Calculated properties

r2SCAN+rVV10 predicts that a surface N atom (bonded to 2 H and Si, and to Hf of the adsorbate; donating an H bond to N; 0.1 Å below the adsorbate-free surface's top heavy atom; one of 3 alike) beside the adsorbed product of the step Hf-N-H* + SiH2Cl2 → Hf-N-SiH2Cl* + HCl (earlier: HfCl4 binds at N-H and loses Cl as HCl, then NH3 replaces the grafted group's Cl with NH2, releasing HCl (three times)) on β-Si3N4(0001) slab terminated by 6.0 NH2 and 6.0 NH per square nanometer of surface (0.67 nm⁻² coverage) (remark: the product may have lower forms) has a smallest bonded N–H distance of 1.02 Å, a longest N–H bond length of 1.03 Å, a d(N–Si) of 1.78 Å, a distance from surface N to the bonded Hf atom of the adsorbate of 2.29 Å and a H···N distance of the donated hydrogen bond of 2.02 Å.

r2SCAN+rVV10 gives a surface N atom (bonded to 2 H and Al, and to Al of the adsorbate; accepting an H bond from N, donating 2 H bonds to N; 0.1 Å above the adsorbate-free surface's top heavy atom) beside intact adsorbed AlMe3 on NH2-terminated AlN(0001) with NH3 replacing NH2 on one in four of the top Al atoms (1.00 nm⁻² coverage) (remark: the slab has an unscreened polarization field) a smallest bonded N–H distance of 1.03 Å, a longest N–H bond length of 1.04 Å, a d(N–Al) of 1.95 Å, a distance from surface N to the bonded Al atom of the adsorbate of 2.09 Å, a H···A distance as acceptor A in N–H···A of 2.23 Å and a r(H···N) of the shortest donated H-bond of 1.88 Å.

r2SCAN+rVV10 predicts that an N atom (in a molecule with no bond to the surface; bonded to 2 H and N; accepting an H bond from O; one of 2 alike) of intact adsorbed N2H4 on α-cristobalite SiO2(101) surface with 4.9 single silanol groups per nm² (0.61 nm⁻² coverage) has a smallest bonded N–H distance of 1.01 Å, a longest N–H bond length of 1.02 Å, a N–N bond length of 1.44 Å, a H···A distance as acceptor A in O–H···A of 1.73 Å and a height above the topmost non-hydrogen atom of the adsorbate-free surface of 1.6 Å.